MoTiZrN3 (P312) / optB86b-vdW / average volume per atom 10.6 Å³ per atom